Y5Sb4S [Immm, No. 71]
functional: r2SCAN+rVV10
plasma frequency ωp: 3.04 eV
rms band velocity at the Fermi level: 6.52 ×10⁵ m/s
interconnect figure of merit ρλ: 36.2 ×10⁻¹⁶ Ω m²
ωp,min: 2.58 eV
ωp,max: 3.26 eV
product of resistivity and electron mean free path along the most favourable axis: 31.6 ×10⁻¹⁶ Ω m²

Mg2Ni3Cu [R-3m, No. 166]
functional: r²SCAN
plasma frequency ωp: 4.77 eV
rms band velocity at the Fermi level: 4.04 ×10⁵ m/s
interconnect figure of merit ρλ: 9.15 ×10⁻¹⁶ Ω m²
ωp,min: 4.58 eV
ωp,max: 4.87 eV
product of resistivity and electron mean free path along the most favourable axis: 8.66 ×10⁻¹⁶ Ω m²

TaSi [Immm, No. 71]
functional: r²SCAN
plasma frequency ωp: 2.12 eV
rms band velocity at the Fermi level: 4.62 ×10⁵ m/s
interconnect figure of merit ρλ: 53.4 ×10⁻¹⁶ Ω m²
ωp,min: 2.02 eV
ωp,max: 2.20 eV
product of resistivity and electron mean free path along the most favourable axis: 49.9 ×10⁻¹⁶ Ω m²

La5YAg6 [Cmmm]
functional: r²SCAN
plasma frequency ωp: 4.12 eV
rms band velocity at the Fermi level: 4.97 ×10⁵ m/s
interconnect figure of merit ρλ: 15.0 ×10⁻¹⁶ Ω m²
ωp,min: 3.89 eV
ωp,max: 4.28 eV
product of resistivity and electron mean free path along the most favourable axis: 13.7 ×10⁻¹⁶ Ω m²

ScHfRh4Si2 [Amm2, No. 38]
functional: r²SCAN
plasma frequency ωp: 3.34 eV
rms band velocity at the Fermi level: 3.97 ×10⁵ m/s
interconnect figure of merit ρλ: 18.8 ×10⁻¹⁶ Ω m²
ωp,min: 2.56 eV
ωp,max: 3.85 eV
product of resistivity and electron mean free path along the most favourable axis: 14.8 ×10⁻¹⁶ Ω m²

Ni4GaAl [C2/m, No. 12]
functional: r²SCAN
plasma frequency ωp: 5.34 eV
rms band velocity at the Fermi level: 4.77 ×10⁵ m/s
interconnect figure of merit ρλ: 8.68 ×10⁻¹⁶ Ω m²
ωp,min: 5.02 eV
ωp,max: 5.67 eV
product of resistivity and electron mean free path along the most favourable axis: 7.72 ×10⁻¹⁶ Ω m²

La2Pd6GeB [R-3m, No. 166]
functional: r²SCAN
plasma frequency ωp: 2.89 eV
rms band velocity at the Fermi level: 2.87 ×10⁵ m/s
interconnect figure of merit ρλ: 19.0 ×10⁻¹⁶ Ω m²
ωp,min: 2.27 eV
ωp,max: 3.83 eV
product of resistivity and electron mean free path along the most favourable axis: 11.2 ×10⁻¹⁶ Ω m²

Y2Au4Zn5 [Fmmm]
functional: r²SCAN
plasma frequency ωp: 2.79 eV
rms band velocity at the Fermi level: 4.58 ×10⁵ m/s
interconnect figure of merit ρλ: 31.9 ×10⁻¹⁶ Ω m²
ωp,min: 2.28 eV
ωp,max: 3.06 eV
product of resistivity and electron mean free path along the most favourable axis: 25.9 ×10⁻¹⁶ Ω m²

HfTiMnRh [P4mm, No. 99]
functional: r²SCAN
plasma frequency ωp: 2.66 eV
rms band velocity at the Fermi level: 4.72 ×10⁵ m/s
interconnect figure of merit ρλ: 34.7 ×10⁻¹⁶ Ω m²
ωp,min: 2.24 eV
ωp,max: 2.85 eV
product of resistivity and electron mean free path along the most favourable axis: 30.8 ×10⁻¹⁶ Ω m²

SrScBi [I4/mmm, No. 139]
functional: r2SCAN+rVV10
plasma frequency ωp: 2.15 eV
rms band velocity at the Fermi level: 2.86 ×10⁵ m/s
interconnect figure of merit ρλ: 34.3 ×10⁻¹⁶ Ω m²
ωp,min: 1.01 eV
ωp,max: 2.53 eV
product of resistivity and electron mean free path along the most favourable axis: 25.6 ×10⁻¹⁶ Ω m²

Sr5Al5Bi [P-6m2, No. 187]
functional: r²SCAN
plasma frequency ωp: 0.80 eV
rms band velocity at the Fermi level: 3.20 ×10⁵ m/s
interconnect figure of merit ρλ: 264 ×10⁻¹⁶ Ω m²
ωp,min: 0.77 eV
ωp,max: 0.87 eV
product of resistivity and electron mean free path along the most favourable axis: 233 ×10⁻¹⁶ Ω m²

Hf6In2N [Fm-3m, No. 225]
functional: r²SCAN
plasma frequency ωp: 2.09 eV
rms band velocity at the Fermi level: 1.82 ×10⁵ m/s
interconnect figure of merit ρλ: 22.0 ×10⁻¹⁶ Ω m²

Nb2Pd9Al [P4/mmm, No. 123]
functional: r²SCAN
plasma frequency ωp: 2.85 eV
rms band velocity at the Fermi level: 2.53 ×10⁵ m/s
interconnect figure of merit ρλ: 18.5 ×10⁻¹⁶ Ω m²
ωp,min: 2.37 eV
ωp,max: 3.06 eV
product of resistivity and electron mean free path along the most favourable axis: 15.8 ×10⁻¹⁶ Ω m²

Y3CuGe2 [Pnma]
functional: r²SCAN
plasma frequency ωp: 1.40 eV
rms band velocity at the Fermi level: 1.77 ×10⁵ m/s
interconnect figure of merit ρλ: 47.6 ×10⁻¹⁶ Ω m²
ωp,min: 1.01 eV
ωp,max: 1.60 eV
product of resistivity and electron mean free path along the most favourable axis: 37.4 ×10⁻¹⁶ Ω m²

Ni8RhIr2 [C2/m, No. 12]
functional: r²SCAN
plasma frequency ωp: 4.17 eV
rms band velocity at the Fermi level: 2.75 ×10⁵ m/s
interconnect figure of merit ρλ: 9.30 ×10⁻¹⁶ Ω m²
ωp,min: 3.90 eV
ωp,max: 4.33 eV
product of resistivity and electron mean free path along the most favourable axis: 8.07 ×10⁻¹⁶ Ω m²

Y3CoIn3Sn2 [P-62m, No. 189]
functional: r²SCAN
plasma frequency ωp: 2.50 eV
rms band velocity at the Fermi level: 4.77 ×10⁵ m/s
interconnect figure of merit ρλ: 39.2 ×10⁻¹⁶ Ω m²
ωp,min: 2.26 eV
ωp,max: 2.61 eV
product of resistivity and electron mean free path along the most favourable axis: 36.2 ×10⁻¹⁶ Ω m²

Pd6AuIn5 [Immm]
functional: r²SCAN
plasma frequency ωp: 6.90 eV
rms band velocity at the Fermi level: 9.68 ×10⁵ m/s
interconnect figure of merit ρλ: 10.3 ×10⁻¹⁶ Ω m²
ωp,min: 6.74 eV
ωp,max: 7.17 eV
product of resistivity and electron mean free path along the most favourable axis: 9.83 ×10⁻¹⁶ Ω m²

ZrRh5Si [P4/mmm]
functional: r²SCAN
plasma frequency ωp: 4.90 eV
rms band velocity at the Fermi level: 4.72 ×10⁵ m/s
interconnect figure of merit ρλ: 10.5 ×10⁻¹⁶ Ω m²
ωp,min: 4.55 eV
ωp,max: 5.06 eV
product of resistivity and electron mean free path along the most favourable axis: 9.96 ×10⁻¹⁶ Ω m²

AgRhAsO6 [P-31c, No. 163]
functional: r²SCAN
plasma frequency ωp: 1.30 eV
rms band velocity at the Fermi level: 1.33 ×10⁵ m/s
interconnect figure of merit ρλ: 42.9 ×10⁻¹⁶ Ω m²
ωp,min: 1.27 eV
ωp,max: 1.36 eV
product of resistivity and electron mean free path along the most favourable axis: 41.4 ×10⁻¹⁶ Ω m²

TiPt [Cmcm, No. 63]
functional: r²SCAN
plasma frequency ωp: 3.04 eV
rms band velocity at the Fermi level: 4.87 ×10⁵ m/s
interconnect figure of merit ρλ: 27.6 ×10⁻¹⁶ Ω m²
ωp,min: 1.75 eV
ωp,max: 4.11 eV
product of resistivity and electron mean free path along the most favourable axis: 16.3 ×10⁻¹⁶ Ω m²

MgPd3B [Cc]
functional: r²SCAN
plasma frequency ωp: 4.06 eV
rms band velocity at the Fermi level: 6.46 ×10⁵ m/s
interconnect figure of merit ρλ: 20.5 ×10⁻¹⁶ Ω m²
ωp,min: 3.51 eV
ωp,max: 4.77 eV
product of resistivity and electron mean free path along the most favourable axis: 16.0 ×10⁻¹⁶ Ω m²

Ti2V2Pd [I4/mmm, No. 139]
functional: r²SCAN
plasma frequency ωp: 4.10 eV
rms band velocity at the Fermi level: 3.27 ×10⁵ m/s
interconnect figure of merit ρλ: 9.84 ×10⁻¹⁶ Ω m²
ωp,min: 2.53 eV
ωp,max: 4.70 eV
product of resistivity and electron mean free path along the most favourable axis: 7.63 ×10⁻¹⁶ Ω m²

CsCd2F6 [P-31m, No. 162]
functional: r²SCAN
plasma frequency ωp: 0.34 eV
rms band velocity at the Fermi level: 0.47 ×10⁵ m/s
interconnect figure of merit ρλ: 217 ×10⁻¹⁶ Ω m²
ωp,min: 0.11 eV
ωp,max: 0.41 eV
product of resistivity and electron mean free path along the most favourable axis: 150 ×10⁻¹⁶ Ω m²

PtGa5 [I4/mcm, No. 140]
functional: r²SCAN
plasma frequency ωp: 4.43 eV
rms band velocity at the Fermi level: 10.1 ×10⁵ m/s
interconnect figure of merit ρλ: 26.9 ×10⁻¹⁶ Ω m²
ωp,min: 2.91 eV
ωp,max: 6.47 eV
product of resistivity and electron mean free path along the most favourable axis: 13.8 ×10⁻¹⁶ Ω m²